Computed values

Task: estimate the LDA on r2SCAN+rVV10 geometries result for an unsupported (100) nanosheet comprising 6 cationic layers of orthorhombic Pca21-Hf$_{0.5}$Zr$_{0.5}$O$_2$ (polar axis c, Hf and Zr in alternate planes, 1×2 cell, bare, doped with 2 Y for Hf and 1 O vacancy per 51 Å² cell, dopants in the outermost cation layer at the face with the lower vacuum level before doping) (remark: not checked against measurements; the doped film is only metastable).
Answer: solution energy (taking up bixbyite Y2O3 and giving off monoclinic HfO2) -0.083 eV per Y and change on doping in the vacuum-level step (face with the higher vacuum level before doping minus face with the lower vacuum level before doping) 1.16 eV

Task: estimate the LDA on r2SCAN+rVV10 geometries result for free-standing TiO$_2$ in the rutile structure (P42/mnm, (100) slab, thickness = 6 cation layers) (2×2 cell, with 3 × (O replaced by 2 F) on each face per 54 Å² cell) (remark: not checked against measurements).
Answer: surface energy (mean of both faces, relative to the crystal and free HF and H2O at 0 K) -0.3 J/m2, energy change from the bare film (per O replaced by 2 F, taking up HF and giving off H2O, negative if favorable) -1.592 eV and magnitude of the difference between its faces' vacuum levels 0.01 eV

Q: What does ωB97M-V/SMD//B3LYP-D4 give for Si–O bond cleavage in Si(OH)$_3$-OSiH$_3$ (a cluster model of SiO$_2$) by HF together with H$_3$O⁺ in aqueous solution (microsolvated by 3 additional H2O, c(preassociated etchant) = 1 mol/L, associative path) (remark: this method missed its lab check)?
A: The electronic energy of the product complex relative to the separated reactants is -58.7 kJ/mol.

Q: What does r2SCAN+rVV10 give for a loss peak (mostly the O-H stretch of weakly hydrogen-bonded OH bonded to Si; the higher in wavenumber of 2 such) in the infrared difference spectrum (after less before, reacting groups only, field normal to the surface, 20 cm-1 line width) of the step O-H* + O-MoCl4* → (O)2MoCl3* + HCl (earlier: MoCl5 binds at O-H and loses Cl as HCl) on OH-terminated amorphous SiO$_2$ (4.1 OH nm⁻²) (supercell cross-section 1.5 nm²) (remark: such values missed their lab check in r2SCAN+rVV10; one small patch, and a learned potential made the glass; the product may have lower forms)?
A: The harmonic wavenumber is 3745 cm-1.

Task: estimate the HSE06 result for an adatom of Pt on free-standing monolayer 2H-MoSe2 (remark: not checked against measurements).
Answer: binding energy of the free neutral atom to the sheet (positive if bound) 2.18 eV

Q: What does r2SCAN-D4//ωB97X-D3(BJ) give for the gas-phase dissociation Mo(NtBu)Cl2 → Mo(NtBu)Cl + Cl (remark: not checked against measurements)?
A: The bond dissociation energy at 0 K is 4.26 eV.

Q: What does ωB97M(2) with measured sublimation enthalpies and rev-vdW-DF2's formation energy of the solid give for the reaction [RuCl2(CO)3]2(g) + 8 SiHCl3(g) → Ru2Si3(s) + 5 SiCl4(g) + 6 CO(g) + 8 HCl(g) (remark: the same calculation in ωB97M-V missed its lab check)?
A: The reaction enthalpy at 298 K is 4.88 eV.

Q: What does B2GP-PLYP-D3(BJ)//ωB97X-D3(BJ) give for the dissociation of gaseous V(SH)$_4$ into V(SH)$_3$ and SH (remark: not checked against measurements)?
A: The bond dissociation energy at 0 K is 3.07 eV.

Task: estimate the B2GP-PLYP-D3(BJ)//ωB97X-D3(BJ) result for the electron-induced heterolytic cleavage SeCl$_2$ → SeCl⁺ + Cl⁻ in the gas phase (remark: not checked against measurements).
Answer: thermochemical threshold energy at 0 K 8.16 eV

Q: What does harmonic transition-state theory on optB88-vdW//rev-vdW-DF2 give for the reaction SiClCH2CHCH2* → CH2CHCH2* + SiCl* on Si-terminated PtSi(011) (axes b < a < c) (remark: the same calculation in rev-vdW-DF2 missed its lab check on barriers; the barrier may be far too high, as the path may not begin at the reactant's lowest pose)?
A: The log10 of the forward rate constant in s⁻¹ (200 °C) is 7.7, the log10 of the forward rate constant in s⁻¹ (300 °C) is 8.8, the log10 of the forward rate constant in s⁻¹ (400 °C) is 9.6 and the log10 of the backward rate constant in s⁻¹ (300 °C, per site at unit coverages) is 11.1.

Q: What does PBEsol ΔSCF on r2SCAN+rVV10 geometries give for an O atom (in C6H15O3Si; bonded to C and Si; accepting an H bond from O; one of 2 alike) of the adsorbed product of the step O-H* + Si(OEt)4 → O-Si(OEt)3* + EtOH on amorphous InGaZnO4 with 6.9 OH per nm² (coverage 0.86 per nm²) (remark: its lab check passed, but had no case like this; one small patch, and a learned potential made the glass; the surface is metastable, as it has a lower form; the product may have lower forms)?
A: The core-level O 1s binding energy (from the vacuum level of the adsorbate-free surface, calibrated to one measured line) is 537.18 eV and the core-level O 1s binding-energy shift (relative to the substrate's own line) is 2.54 eV.

Task: estimate the r2SCAN-D4//ωB97X-D3(BJ) result for the gas-phase dissociation Al(EtCp)Me → AlMe + EtCp (remark: not checked against measurements).
Answer: bond dissociation energy at 0 K 2.15 eV